Task: estimate the RPBE result for interstitial fluorine at the prism-plane ⟨a⟩-type edge dislocation in Co [P6_3/mmc, hexagonal] (b = 1/3⟨11-20⟩, line direction [0001], slip plane (1-100), one defect per 8.2 Å of dislocation line) (remark: an electronic state is unsure).
Answer: Lowdin charge of F, bulk -0.57 e